According to HSE06, the Mg-Ti pair (MgHf–TiHf) in baddeleyite-type HfO2 (charge -1, spin 1/2, about C1 symmetry, nucleus: O with 3 Hf at 2.03 to 2.16 Å, 2.9 Å from the atom with the most spin) (remark: this charge is never the stable one) has a principal ¹⁷O hyperfine value (smallest in size) of 0.28 MHz, a principal ¹⁷O hyperfine value (middle in size) of 0.60 MHz, a principal ¹⁷O hyperfine value (largest in size) of -13.3 MHz and a core-polarization part of the isotropic ¹⁷O hyperfine coupling of 3.74 MHz.